DFT results

HISS gives the (100) Fe1 Ir1 Pt6 surface in I4/mmm (t_film = 3.9 Å) a net spin moment of 0.72 μB/atom.